We ran r2SCAN ΔSCF on r2SCAN+rVV10 geometries on a surface Ir atom (bonded to 9 Ir, and to Cl of the adsorbate; level with the adsorbate-free surface's top heavy atom; one of 4 alike) beside reacted Si2Cl6 (split into Cl2Si (on Ir), Cl3Si (on Ir) and Cl (on Ir)) on clean Ir(111) (coverage 0.98 × 10¹⁴ cm⁻²) (remark: its lab check passed, but had no case like this; other products may be lower) and found that its EB(Ir 4f7/2) (EF = 0, calibrated to one experimental line) is 60.50 eV, its Ir 4f7/2 core-level shift with respect to the substrate line is -0.31 eV, its Ir 4f7/2 CLS in the initial-state approximation, relative to the substrate peak is -0.33 eV and its final-state contribution to the Ir 4f7/2 core-level shift relative to the substrate peak is 0.02 eV.